At the PBEsol level, PdAu (R-3m, #166) (-1% biaxial strain parallel to (0001)) shows a strain perpendicular to the (0001) plane of 1.034 %.